| Crystal | Symmetry | Theory | Result | experiment |
|---|---|---|---|---|
| LiAgGa2Te4 | #82 | DD-RSH-CAM with spin-orbit coupling | calculated DD-RSH-CAM direct–fundamental gap difference E_g,dir − E_g 0.00 eV | - |
| zinc cyanamide | #122 | r2SCAN's bands fitted to HSE06's (with spin-orbit coupling) | SOC-included HSE06 gap of the input bands 4.93 eV | - |
| wolframite-type ScTaO4 | P2/c | Boltzmann equation in r2SCAN | fractional contribution of intermode tunnelling to κ_ph at T = 300 K from the phonon Boltzmann equation in r2SCAN 4.09 %; ratio of maximum to minimum directional lattice thermal conductivity at 300 K from the Boltzmann transport equation with the r2SCAN functional 1.76; lattice thermal conductivity along the least conductive direction at 300 K (BTE, r2SCAN) 6.74 W/(m·K); average relative linewidth ⟨Γ/ω⟩ at 300 K from the r2SCAN phonon Boltzmann equation 1.58 %; average κ_L (r2SCAN, 300 K) 9.45 W/(m·K) | - |
| Tl2GeS3 | #2 | HSE06 | calculated band gap 2.19 eV | band gap = 2.3 eV |
| ZnBe3Te4 | #215 | r2SCAN | magnetic moment 0.00 μB per atom | - |
| chalcopyrite BeSnP2 | - | HSE06+D3 | magnetic moment 0.00 μB per atom | - |
| cubic boron phosphide(110) surface | - | r2SCAN | γ_surf 2.10 J m-2 | - |
| Ho3CrO6 | #148 | HSE06 | highest Γ-point phonon frequency without LO–TO splitting (HSE06) 651 cm^-1; integrated molar absorption coefficient of the strongest IR line at the HSE06 level 1704 km/mol per formula unit; volume-normalised total infrared band strength at the HSE06 level 58.16 km/mol per Å³; relative contribution of the most intense peak to the total infrared intensity at the HSE06 level 22 % | - |
| tetrafluorobenzene | #14 | r2SCAN+D4 | E_latt 60.7 kJ mol⁻¹; lattice energy without dispersion correction 29.4 kJ mol⁻¹ | - |
| Ti6C5 | #12 | r2SCAN | r2SCAN λ⟨ω²⟩ with spin-orbit correction where applied 757 meV²; r2SCAN logarithmically averaged phonon energy ħω_log, with the spin-orbit coupling correction if any 49.4 meV | - |
| Zr3Ge2 | #127 | r2SCAN | K_0 130 GPa | - |
| Al4SiO8(20-1) surface | #12 | r2SCAN | valence band maximum below the vacuum level 8.50 eV | - |